DFT results

indium aluminum phosphide (In$_3$AlP$_4$) (P3m1, no. 156), (11$\bar{2}$0) surface plane, 10.2-Å-thick slab / HSE06@PBE / IP 5.8 eV
LiAlS2 (R3m), (11-20) surface, 9.5 Å film / HSE06@PBE / IP 6.7 eV
antifluorite Mg2Sn (Fm-3m), (111) surface, 7.9 Å film / LDA / IP 3.8 eV
GeSiO$_4$ (C222$_1$, no. 20), (1 1 0) surface plane, 10.0-Å-thick slab / revTPSS / IP 8.1 eV